We ran r2SCAN on rhombohedral titanium vanadium carbide (TiV<sub>3</sub>C<sub>3</sub>) (R3m) ((0001) in-plane biaxial strain of -3%) and found that its strain component in the direction normal to (0001) is 2.221 %.

When rhombohedral Cd<sub>3</sub>ZnS<sub>2</sub>Te<sub>2</sub> (R3m) ((0001) in-plane biaxial strain of +0.5%) is calculated with HSE06, the strain component in the direction normal to (0001) is -0.362 %.

We ran r2SCAN on Hf2Zr2Al3 (P6/mmm) (+2% biaxial strain in the (0001) plane) and found that its strain component in the direction normal to (0001) is -1.056 %.

When trigonal TlGaSTe (P3m1) ((0001) in-plane biaxial strain of +1%) is calculated with r²SCAN+D3(BJ), the strain component in the direction normal to (0001) is -0.760 %.